Compound & Symmetry & System & Method & Result \\
\hline
Ca1 Ir1 Sn3 & I4mm, #107 & (100) surface plane, film thickness 9.5 Å & MVS & density of states N(E) averaged over approximately E$_{F}$ ± 0.2 eV 0.428 states/eV per atom \\
Co5PdCu2O2 & I4/mmm & - & PBEsol & density of states N(E) averaged over approximately E$_{F}$ ± 0.4 eV 1.148 states/eV per atom; spin polarization near E$_{F}$ -71.64 %; largest single-site spin moment (m$_{max}$) 1.282 μB \\